First-principles data

* CePt3Si (P4mm): r2SCAN Bader partial charge averaged over Ce sites 1.72 e, Bader partial charge averaged over Pt sites -1.09 e, Bader partial charge averaged over Si sites 1.56 e
* Na2CaPd2O6 (C2/m): r2SCAN Bader partial charge averaged over Na sites 0.88 e, Bader partial charge averaged over Ca sites 1.54 e, Bader partial charge averaged over Pd sites 1.40 e, Bader partial charge averaged over O sites -1.02 e
* Sr2CaP2 (Cmc21): r2SCAN+rVV10 Bader partial charge averaged over Sr sites 1.42 e, Bader partial charge averaged over Ca sites 1.34 e, Bader partial charge averaged over P sites -2.09 e
* hexagonal Al3RuSc3Ge2 (No. 189): r2SCAN Bader partial charge averaged over Sc sites 1.54 e, Bader partial charge averaged over Ru sites -4.07 e, Bader partial charge averaged over Al sites 1.41 e, Bader partial charge averaged over Ge sites -2.39 e
* monoclinic NiSn3P4O16 (No. 6): r2SCAN+U Bader partial charge averaged over Ni sites 1.47 e, Bader partial charge averaged over Sn sites 2.33 e, Bader partial charge averaged over P sites 3.86 e, Bader partial charge averaged over O sites -1.49 e
* triclinic C20H28Cl2CoN8O12 (No. 2): r2SCAN+rVV10 Bader partial charge averaged over Co sites 1.40 e, Bader partial charge averaged over C sites 0.33 e, Bader partial charge averaged over O sites -1.10 e, Bader partial charge averaged over N sites -0.74 e, Bader partial charge averaged over H sites 0.17 e, Bader partial charge averaged over Cl sites 3.30 e
* monoclinic CeBaK2O4 (No. 10): r2SCAN Bader partial charge averaged over K sites 0.81 e, Bader partial charge averaged over Ba sites 1.49 e, Bader partial charge averaged over Ce sites 2.26 e, Bader partial charge averaged over O sites -1.34 e
* Sc3Cu4Ga2 (C2/m): r2SCAN Bader partial charge averaged over Sc sites 1.57 e, Bader partial charge averaged over Cu sites -0.84 e, Bader partial charge averaged over Ga sites -0.68 e
* rhombohedral Ga2ZnRhSc4 (No. 166): r2SCAN Bader partial charge averaged over Sc sites 1.47 e, Bader partial charge averaged over Rh sites -1.97 e, Bader partial charge averaged over Zn sites -1.12 e, Bader partial charge averaged over Ga sites -1.40 e
* tetragonal Nb4HfBa3O15 (No. 100): r2SCAN Bader partial charge averaged over Ba sites 1.64 e, Bader partial charge averaged over Hf sites 2.73 e, Bader partial charge averaged over Nb sites 2.87 e, Bader partial charge averaged over O sites -1.27 e
* C14 NbCo2 (P63/mmc): r2SCAN Bader partial charge averaged over Nb sites 0.88 e, Bader partial charge averaged over Co sites -0.44 e
* cubic Laves phase Os2Th: r2SCAN Bader partial charge averaged over Th sites 1.63 e, Bader partial charge averaged over Os sites -0.82 e
* cubic RhRuNbMg (No. 216): r2SCAN Bader partial charge averaged over Mg sites 1.59 e, Bader partial charge averaged over Nb sites 1.25 e, Bader partial charge averaged over Ru sites -1.36 e, Bader partial charge averaged over Rh sites -1.48 e
* FrEuPS4 (P21/m): r2SCAN+rVV10 Bader partial charge averaged over Fr sites 0.85 e, Bader partial charge averaged over Eu sites 1.52 e, Bader partial charge averaged over P sites 1.58 e, Bader partial charge averaged over S sites -0.99 e
* monoclinic Zn2AuNi6 (No. 12): r2SCAN Bader partial charge averaged over Ni sites -0.02 e, Bader partial charge averaged over Au sites -0.64 e, Bader partial charge averaged over Zn sites 0.38 e
* BaCaSn2O6 (Pmc21): r2SCAN Bader partial charge averaged over Ba sites 1.56 e, Bader partial charge averaged over Ca sites 1.63 e, Bader partial charge averaged over Sn sites 2.57 e, Bader partial charge averaged over O sites -1.39 e